At the rev-vdW-DF2 level, Tl2SnF2BrCl3 (C2) shows a ΔH_mix relative to Tl₂SnF₂Cl₄ (C2/m) and Tl₂SnF₂Br₄ (C2/m) of 0.930 meV/atom.